Calculated properties

[MACE-MPA-0 (machine-learned potential)] Zn₄HfSn₃O₁₂ in P1̄, no. 2: bulk modulus B = 175 GPa
[PBEsol] fluorite-type cobalt disilicide in Fm3̄m, no. 225: bulk modulus B = 196 GPa; vs observed: CoSi2 (Fm-3m): bulk modulus 158 GPa (298 K, 660 Å film on Si(100), from fitted C11 and C12, Brillouin scattering)
[PBEsol] MgZrGa₂ in P4/mmm, no. 123: bulk modulus B = 93 GPa
[r2SCAN] ordered Mg₀.₄Cd₀.₆Se₀.₄S₀.₆ in Cm, no. 8: bulk modulus B = 56 GPa
[PBEsol] IrPTe in P213: bulk modulus B = 175 GPa
[PBEsol] ordered Ba₃Al₀.₅Ga₀.₅O₅ in I4̄2m, no. 121: bulk modulus B = 77 GPa
[MACE-MPA-0+D3(BJ) (machine-learned potential)] SrCaLi2HfSe5 in Cm: bulk modulus B = 51 GPa
[MACE-MPA-0 (machine-learned potential)] VRuIr6 in P4/mmm: bulk modulus B = 393 GPa
[PET-OMAD-S (machine-learned potential)] Ca₂PBr in R3̄m, no. 166: bulk modulus B = 36 GPa
[PBEsol] NbRuMo in P3m1, no. 156: bulk modulus B = 257 GPa
[PET-OMat-S (machine-learned potential)] Ti₂Pt₂TlSb in I4̄2d, no. 122: bulk modulus B = 135 GPa
[PBEsol] BaAgI₂Br in C2, no. 5: bulk modulus B = 21 GPa
[HSE06] VRh in Pm3̄m, no. 221 (remark: doubtful: the cell is unstable against strain in DFT): bulk modulus B = 184 GPa
[WC] ordered Cs₀.₅Rb₀.₅HBr₂ in I422, no. 97: bulk modulus B = 11 GPa
[rVV10] In₂SrF₄ in I4/mmm, no. 139: bulk modulus B = 30 GPa
[PBEsol] Cu2CdTiS4 in I-42m: bulk modulus B = 83 GPa